GAM gives a neutral antimony-on-titanium antisite defect (next to 4 In, 2 Sb and 6 Ti) in tetragonal In2Ti5Sb (I4/mmm, No. 139) (supercell of 32 atoms) a density of states within about 0.4 eV of the Fermi level of 0.880 states/eV per atom.

PBEsol gives monoclinic HfZn2O4 (C2/m, No. 12) a hole mass (harmonic mean over directions) of 1.036 m_e.